Computed values

formula; space group; case; method; remark; formation energy per atom [eV atom⁻¹]; lab value
MgWO4; C2/c; -; r2SCAN+rVV10; doubtful: it includes the strain energy of another functional's geometry; -2.6; MgWO4 (P2/c): formation enthalpy = -1515.9 kJ/mol, or -2.6185 eV/atom (298.15 K, emf)
Zr9Mo4O3; P63/mmc; -; HSE06; -; -1.1; -
Y4Co3NiSn2 intermetallic; Cm; -; PET-OMat-S (machine-learned potential); -; -0.5; -
Sc3Ir2Sn intermetallic; P4/mmm; -; vdW-DF3-opt2; doubtful: it includes the strain energy of another functional's geometry; -0.9; -
Hf3Pd2NiGaAl2; Amm2; -; GGA-PBEsol; -; -0.7; -
copper germanide; P6_3/mmc; -; r2SCAN+rVV10; -; 0.0; -
Au6In3Sb2; P21/c; -; GGA-PBEsol; -; -0.1; -
Sn2PtS4Se2; Cm; nanosheet, 1 layer; rVV10; -; -0.3; -
magnesium rhodium cobalt antimonide (Mg2RhCoSb2); Ibam; -; MACE-MPA-0 (machine-learned potential); -; -0.4; -
V4W5 intermetallic; I4/mmm; -; PET-OMat-S (machine-learned potential); -; -0.1; -
PbBi2Te2Se2; P2/m; -; MACE-MPA-0 (machine-learned potential); doubtful: it includes the strain energy of another functional's geometry; -0.4; -
SrCaScAgTe4; P2/m; -; PET-OMAD-S (machine-learned potential); -; -1.2; -
SnHg3S4; P-43m; -; r²SCAN; -; -0.2; -
Hf3Zr3C2P2; Cm; -; GGA-PBEsol; -; -1.1; -
Pt2Sn3 intermetallic; R-3c; -; MACE-MPA-0 (machine-learned potential); -; -0.5; -
SnGeSc4Te8; C222; -; r²SCAN; -; -1.0; -